DFT results

DFT-PBEsol run on Nb3CoNi2Si3 in P3m1, +1% biaxial strain in the (0001) plane (remark: doubtful: the average over energy may be far from the value at the Fermi level itself, and can even change the other way) finished: DOS within ~0.2 eV of EF = 0.518 states/eV per atom
DFT-r2SCAN run on ZrCr2B4 in Immm finished: volume per atom = 9.2 Å³ per atom
r2SCAN+D3(BJ) run on HfTe in P4/nmm, tetragonal, +2.4% biaxial strain in the (001) plane finished: volume per atom = 25.1 Å³ per atom
DFT-PBEsol run on MnCu2Ga in P4/mmm (remark: not the ground state; doubtful: it relaxed to a cell whose proportions differ from the given one's by over 8%) finished: DOS within ~0.2 eV of EF = 0.588 states/eV per atom, average Fermi velocity = 3.273 10⁵ m/s, spin polarization around the Fermi energy = -49.71 %, GH = 67.61 GPa, Hill-averaged Young's modulus = 175.8 GPa, maximum spin magnetic moment on a single atom = 2.534 μ_B
HSE12s run on ordered HfPtS1.5Se2.5 in P3m1, trigonal, at 8 GPa finished: theoretical band gap = 0.00 eV
TM run on Nb2Co3Al in P4/mmm finished: theoretical band gap = 0.00 eV
DFT-PBEsol run on perovskite BiO3Sr, +2.25% shear strain between [100] and [010] finished: theoretical smallest direct gap = 1.010 eV
DFT-r2SCAN run on 33R-CSi finished: unit-cell parameter a = 3.078 Å, unit-cell parameter c = 83.07 Å, density = 3.225 g/cm^3, mean nearest-neighbor separation = 1.884 Å, shortest Si nearest-neighbour distance = 1.883 Å, longest center-to-vertex distance in the Si coordination polyhedron = 1.893 Å [measured: a = 3.073, c = 82.96 Å (33R); CSi (6H, P63mc): density = 3.21 g/cm³ (calculated from cell, X-ray)]
DFT-r2SCAN run on Ge4NiPt7 in C2/m, monoclinic (remark: doubtful: it includes the strain energy of another functional's geometry) finished: ΔHf = -0.30 eV atom⁻¹
LAK run on AsPdYb in P-62m, hexagonal, at 6 GPa (remark: doubtful: the pseudopotential, basis or grid may have caused an error) finished: DOS within ~0.2 eV of EF = 0.469 states/eV per atom
DFT-r2SCAN run on ordered Hf0.5Zr0.5TaN2 in R3m, rhombohedral finished: volume per atom = 11.2 Å³ per atom
MACE-MPA-0 (machine-learned potential) run on Sn2VW5 in P-4m2, tetragonal finished: elastic stiffness coefficient c44 = 83.69 GPa, Poisson's ratio (Voigt–Reuss–Hill average) = 0.341, polycrystalline longitudinal sound velocity = 5.218 km/s, transverse elastic wave velocity in the polycrystal = 2.565 km/s, θD from the mean sound velocity = 337.2 K
DFT-r2SCAN run on Fe7Pb in I4/mmm, tetragonal finished: ΔHf = 0.18 eV atom⁻¹
r2SCAN+D3(BJ) run on Br2COS in P21/c, monoclinic (remark: without LO-TO splitting) finished: top zone-centre optical mode = 1831 cm^-1
HSEsol run on InSbSe2 in R3m, rhombohedral finished: theoretical smallest direct gap = 0.514 eV
PET-OMat-S (machine-learned potential) run on Bi2InTe4 in R3m, rhombohedral, R3m order with 10% unlike pairs (remark: doubtful: it includes the strain energy of another functional's geometry) finished: ΔHf = -0.22 eV atom⁻¹
r2SCAN+D4 run on CH7N7O4 in Pc, monoclinic, +1.5% biaxial strain in the (001) plane finished: energy relative to the unstrained structure = 0.260 meV per atom, average in-plane stress (σxx + σyy)/2 (tensile > 0) = 0.301 GPa
DFT-r2SCAN run on Bi2KNbS6 in C2/m, monoclinic finished: harmonic mean of the directional hole effective masses = 0.879 m₀
HSE06+D3 run on CO14 in R-3m, rhombohedral finished: density = 1.915 g/cm^3, mean nearest-neighbor separation = 1.355 Å, unit-cell parameter a = 8.631 Å, mean distance between the O site and its first-shell neighbors = 1.385 Å
DFT-HSE06 run on ordered Mg0.5Cd0.5TlF3 in P4/mmm, tetragonal, at 6 GPa finished: electron effective mass m* = 0.44 m₀
RPA@r2SCAN run on TaV5 in P-3m1 finished: ΔHf = 0.01 eV atom⁻¹
DFT-HSE06 run on GeO4Pb2 in Pnma, orthorhombic, on the lattice of Pb2SiO4 finished: theoretical band gap = 3.97 eV
r2SCAN+D3(BJ) run on GaSSeTl in P63mc, hexagonal finished: density = 6.231 g/cm^3, mean nearest-neighbor separation = 2.516 Å, unit-cell parameter a = 3.818 Å, mean bond length between the Tl site and its 4 nearest neighbours = 2.650 Å
GFN1-xTB (tight binding) run on ordered W0.25Mo0.75S1.75Se0.25 in P3m1, trigonal (remark: doubtful: it relaxed to a cell whose proportions differ from the given one's by over 8%) finished: theoretical band gap = 0.18 eV
DFT-PBEsol run on Au2GaZn in P63/mmc, hexagonal, at 7.5 GPa finished: volume per atom = 16.4 Å³ per atom
DFT-r2SCAN run on Ca3N6W2 in I4/mmm, tetragonal, +1% biaxial strain in the (001) plane finished: DOS within ~0.4 eV of EF = 0.078 states/eV per atom, energy relative to the unstrained structure = 2.846 meV per atom, average in-plane stress (σxx + σyy)/2 (tensile > 0) = 3.604 GPa
DFT-HSE06 run on MnFe2Si in Fm-3m, +1.5% biaxial strain in the (001) plane finished: DOS within ~0.2 eV of EF = 0.392 states/eV per atom, spin polarization around the Fermi energy = -22.39 %, maximum spin magnetic moment on a single atom = 3.086 μ_B
DFT-HSE06 run on Br2Ga in C2/m, monoclinic finished: onset energy of strong light absorption (abs. coeff. 10/μm) = 3.882 eV, reflectivity at 589 nm = 12.17 %, index of refraction n for 589 nm light = 2.071, extinction coefficient k at 589 nm = 0.000, index of refraction n for 193 nm light = 2.192, extinction coefficient k at 193 nm = 1.050
PET-OMat-S (machine-learned potential) run on Co2Sc2Zr3 in C2/m, monoclinic finished: GH = 30.08 GPa, Hill-averaged Young's modulus = 80.80 GPa, Poisson's ratio (Voigt–Reuss–Hill average) = 0.343, polycrystalline longitudinal sound velocity = 4.652 km/s, transverse elastic wave velocity in the polycrystal = 2.275 km/s, θD from the mean sound velocity = 281.9 K
SevenNet-l3i5 (machine-learned potential) run on In3N6Sc2Y in P3m1, trigonal finished: volume per atom = 12.8 Å³ per atom
WC run on BiLaO6Zn2 in R-3, rhombohedral (remark: doubtful: it includes the strain energy of another functional's geometry) finished: ΔHf = -1.75 eV atom⁻¹
DFT-PBEsol run on S3W2 in P21/m, monoclinic, +1% biaxial strain in the (001) plane, other dimensions held finished: DOS within ~0.2 eV of EF = 0.399 states/eV per atom, energy relative to the unstrained structure = 2.623 meV per atom, average in-plane stress (σxx + σyy)/2 (tensile > 0) = 2.772 GPa